First-principles data

## monoclinic Zr₃Ti₂NbNi₉ in Cm, No. 8
BEEF-vdW results
remark: doubtful: it includes the strain energy of another functional's geometry
mixing energy relative to Ti₂Nb₄Ni₉ and Zr₄Ti₂Ni₉ in the Cm structure: 4.787 meV per atom